LAK run on Y2AgGa (P4/mmm), at 1.5 GPa finished: volume = 24.0 Å3/atom
HSEsol run on tetragonal Mg4SnSiO8 (No. 82) finished: calculated Eg = 4.54 eV
HSE06@PBE run on triclinic PbGeSeS3 (No. 1) finished: calculated Eg = 1.46 eV
r2SCAN run on orthorhombic Ag11CuSn4 (No. 42), biaxially strained by +3% in the (010) plane finished: volume = 19.1 Å3/atom